Simulation summary

- rutile SnO2 in P42/mnm, N on O's site next to Zn on Sn's site, charge 0, spin 1/2, about C1 symmetry, nucleus: N with 1 O at 1.34 Å and 2 Sn at 2.16 to 2.17 Å, part of the defect and with the most spin: DD-PBE0 on HSE06 geometries (remark: the sign means little, as η is near 1) ¹⁴N nuclear quadrupole coupling constant 4.02 MHz
- amorphous SiCN:H with a hydrogen content of 21 at.% (simulation cell Si$_{46}$N$_{32}$C$_{26}$H$_{28}$), reaction Si-H + HCl → Si-Cl + H2 of one molecule with one Si-H bond, site-averaged over 3 representative bonds: rev-vdW-DF2 on r2SCAN+rVV10 geometries (remark: the same calculation in r2SCAN+rVV10 missed its lab check on reaction energies; the glass is a bond-switching model; this glass's gap and easiest reactions may be those of defects; many such bonds gave no path) reaction energy E$_{rxn}$ (w.r.t. the isolated molecule and bare glass, by-product outgassed, negative if downhill) -0.92 eV
- reaction AlH3(N(CH3)3)* → AlH2(N(CH3)3)* + H* on Mo(110) precovered with 2.9 (CH3)3CN per nm², surface cell area 1.75 nm²: harmonic transition-state theory on rev-vdW-DF2 (remark: this method missed its lab check on clean surfaces' barriers; it may split as it lands; may be too fast, as any rise to the separated fragments isn't counted) log10 of the rate constant of the forward reaction in s⁻¹ at 200 °C 11.9, log10 of the rate constant of the forward reaction in s⁻¹ at 300 °C 12.2, log10 of the rate constant of the forward reaction in s⁻¹ at 400 °C 12.4
- Ru(0001)-p(2×2)-O (θ = 1/4, hcp sites), Si atom (in Cl3Si; bonded to 3 Cl, and to 2 Ru of the surface) of the adsorbed product of the step Si2Cl6 → SiCl3* + SiCl3* (SiCl3 = trichlorosilyl), surface coverage 0.99 nm⁻²: r2SCAN+rVV10 (remark: the product may have lower forms) smallest bond length d(Si–Cl) 2.05 angstrom, longest Si–Cl bond 2.14 angstrom, length of the shortest bond from silicon to surface ruthenium 2.29 angstrom, largest Si(adsorbate)–Ru(surface) bond distance 2.95 angstrom, z − z(top heavy atom of the adsorbate-free surface) 1.1 angstrom